Simulation summary

## B11 AgZr, -0.5% biaxial strain parallel to (100)
r2SCAN meta-GGA results
DOS within ~0.2 eV of EF: 0.540 states/eV per atom
Fermi velocity averaged over the Fermi surface: 5.020 10⁵ m/s
total energy per atom referenced to zero strain: 0.457 meV per atom
half-trace of the in-plane stress tensor (compression negative): -0.730 GPa

## ZrTi3N4 (R-3m), +1.6% biaxial strain in the (0001) plane, other dimensions held
DFT (PBE) results
DOS within ~0.2 eV of EF: 0.411 states/eV per atom

## Mo2GeSn (P3m1)
revPBE results
DOS within ~0.2 eV of EF: 0.413 states/eV per atom
Fermi velocity averaged over the Fermi surface: 3.450 10⁵ m/s

## Heusler MnNi2Sb (Fm-3m)
DFT (PBE) results
DOS within ~0.2 eV of EF: 0.577 states/eV per atom
Fermi velocity averaged over the Fermi surface: 4.386 10⁵ m/s
DOS spin polarization near EF: -9.78 %
largest single-site spin moment (m_max): 3.477 μ_B

## TlP (Pm-3m)
PBEsol+SOC results
DOS within ~0.2 eV of EF: 0.614 states/eV per atom

## Co4WNb (F-43m), +3% uniaxial deformation along [001]
DFT (PBEsol) results
DOS within ~0.2 eV of EF: 1.677 states/eV per atom
DOS spin polarization near EF: -8.55 %
total energy per atom referenced to zero strain: 8.527 meV per atom
σ_uniaxial (tensile > 0): 8.104 GPa

## NiPd2CoFe2 (Amm2), uniaxially strained by +3% along [010], zero transverse strain
DFT (PBE) results
DOS within ~0.2 eV of EF: 0.865 states/eV per atom
DOS spin polarization near EF: -66.61 %
largest single-site spin moment (m_max): 2.996 μ_B
total energy per atom referenced to zero strain: 7.893 meV per atom
σ_uniaxial (tensile > 0): 6.497 GPa

## HfTiCN (R3m)
DFT-LDA results
DOS within ~0.2 eV of EF: 0.314 states/eV per atom
Fermi velocity averaged over the Fermi surface: 6.419 10⁵ m/s